Calculated properties

[GGA-PBEsol] cuprostibite (Cu2Sb) (remark: not checked against measurements): λ_ep = 0.318, transport electron-phonon coupling constant λ_tr along a = 0.351, transport electron-phonon coupling constant λ_tr along c = 0.309, logarithmic average phonon frequency ω_log = 11.6 meV
[optB88-vdW on rev-vdW-DF2 geometries] pristine (111) facet of Ag, ordered monolayer of the phosphonic acid C18H39O3P (R-PO(OH)2 → RPO3H* + ½ H2, R = octadecyl), coverage 3.97 molecules nm⁻², 2 per surface cell (remark: not checked against measurements): average reaction energy per adsorbate (uncoated surface and gas as reference, negative = favourable) = -3.31 eV
[rev-vdW-DF2] CH3CH* → CH3C* + H* on Ni(111) (remark: this method missed its lab check): energy barrier for the surface reaction from the adsorbed initial state = 0.15 eV
[ωB97M-V//ωB97X-D3(BJ)] gaseous GeMe2Cl, name: chlorodimethylgermanium: energy of the optimised cation relative to the vertically ionised molecule = -1.10 eV, energy change of the anion on relaxation from the neutral geometry = -0.81 eV
[r²SCAN+rVV10] Hf(OtBu)4 adsorbed on amorphous Al2O3 with 7.2 OH per nm², 0.45 intact molecules per nm² (remark: not checked against measurements; partly dissociated, with a bond stretched by over 18%; one small patch, and a learned potential made the glass; the surface is metastable, as it has a lower form; a bond of the surface opens): adsorption energy, negative when adsorption is favourable = -2.14 eV
[r2SCAN meta-GGA] MoSi2 (I4/mmm), C11b structure, in uniaxial strain normal to (100), lateral lattice held: lowest normal-mode frequency of a small supercell at tensile strain ε = 12% (centre-of-mass translations omitted, negative for an unstable mode) = 3.07 THz, lowest normal-mode frequency of a small supercell at tensile strain ε = 15% (centre-of-mass translations omitted, negative for an unstable mode) = 1.89 THz
[LAK on r²SCAN geometries] low-density a-InGaZnO4 (ρ = 5.24 g/cm³), O atom (bonded to 3 In and 1 Ga; to 2 In and 1 Ga without the defect; 3.27 Å from the defect) at interstitial H (charge -1; as H on metal; nearest metals Ga at 1.5 Å, Zn at 2.7 Å, Ga at 2.8 Å, Ga at 3.0 Å and In at 3.0 Å) (remark: such values missed their lab check; a learned potential made the glass; usually not the lowest form at this charge): nuclear quadrupole coupling constant C_Q of ¹⁷O = 1.77 MHz
[ωB97X-D3(BJ)] gas-phase reaction MoOF4 + SiH3NHSiH3 → Mo(N(SiH3)2)(OH)F4, second reactant: a molecular model of an imide bridge; surface modeled: silicon nitride: ΔS‡ (298 K, 1 bar, singlet path, vs. separated reactants) = -187.4 J/(mol K), ZPE(TS) − ΣZPE(isolated reactants) for the singlet path = -3.5 kJ/mol
[B2GP-PLYP-D3(BJ)//ωB97X-D3(BJ)] the gas-phase ion-pair formation e⁻ + ZnEt(OEt) → Zn(OEt)⁻ + C2H5⁺ + e⁻ (remark: not checked against measurements): 0 K thermochemical threshold energy = 9.34 eV
[harmonic transition-state theory on rev-vdW-DF2] the reaction Ru(EtCp)(dmpd)* → Ru(CH3C(CH2)CC(CH2)CH3)(EtCp)* + H* on Ru(10-11), dmpd: 2,4-dimethylpentadienyl (remark: this method missed its lab check on barriers): log10(k_f/s⁻¹) at 200 °C = 6.5, log10(k_f/s⁻¹) at 300 °C = 7.9, log10(k_f/s⁻¹) at 400 °C = 8.9, lg(k_rev/s⁻¹) at 300 °C, site-normalised, unit coverages = -20.7, reactive sticking coefficient at 300 °C (log10) = 0.0
[ωB97M-V//ωB97X-D3(BJ)] gaseous SiHI, name: iodosilylene: energy of the optimised cation relative to the vertically ionised molecule = -0.23 eV, energy change of the anion on relaxation from the neutral geometry = -0.18 eV
[binary-encounter-Bethe (BEB) theory on Hartree-Fock orbitals with an ωB97M-V threshold] gaseous GaBr3(OMe2), name: tribromo(dimethyl ether)gallium (remark: not checked against measurements): electron-impact TICS at 100 eV = 20.0 Å², electron-impact TICS at 200 eV = 15.7 Å², electron-impact TICS at 500 eV = 9.23 Å², electron-impact TICS at 1000 eV = 5.64 Å²